| Formula | Theory | Energy difference ΔE with respect to the starting configuration [eV] |
|---|---|---|
| Si: the Si(001) surface with 2 F and 1 O added, structure 158006 | PBEsol | -2.16 |